{"formula": "Cu2Al", "case": "thin film exposing the (10-10) face, about 11 Å thick ({211} on the underlying cubic axes), with In for the outermost Al", "xc": "hybrid DFT (HSE06)", "density of states within about 0.2 eV of the Fermi energy [states/eV per atom]": 0.242}
{"formula": "(010)-oriented Sc2AgGa2 surface", "sg": "C2/m", "case": "8.5 Å film", "xc": "DFT-LDA", "density of states within about 0.2 eV of the Fermi energy [states/eV per atom]": 0.930}
{"formula": "MgPtAs", "sg": "F-43m", "case": "(110) surface, 6.4 Å film", "xc": "hybrid DFT (HSE06)", "remark": "doubtful", "density of states within about 0.2 eV of the Fermi energy [states/eV per atom]": 0.405}
{"formula": "(11-20)-oriented Ta3AsP2 surface", "sg": "P-6m2", "case": "9.9 Å film", "xc": "DFT (r2SCAN)", "density of states within about 0.2 eV of the Fermi energy [states/eV per atom]": 0.332}
{"formula": "ScNi2Al2", "sg": "P4/nmm", "case": "(100) surface, 3.8 Å film", "xc": "r2SCAN+rVV10", "density of states within about 0.2 eV of the Fermi energy [states/eV per atom]": 0.625}
{"formula": "CaBe2Ge2-type TbIr2Si2", "xc": "DFT (r2SCAN)", "density of states within about 0.2 eV of the Fermi energy [states/eV per atom]": 0.479, "spin polarization near the Fermi level [%]": -5.75, "maximum atom-resolved spin moment [μB]": 6.041, "expt.": "TbIr2Si2 (I, I4/mmm): ordered moment = 8.1 μB (for Tb)"}
{"formula": "Ti2NbCN2", "sg": "I4mm", "case": "(100) surface, 6.1 Å film", "xc": "DFT (PBEsol)", "density of states within about 0.2 eV of the Fermi energy [states/eV per atom]": 0.455}
{"formula": "Pt3SSe2Te3", "sg": "Cm", "case": "isolated sheet, 2 layers", "xc": "r2SCAN+rVV10", "density of states within about 0.2 eV of the Fermi energy [states/eV per atom]": 0.223}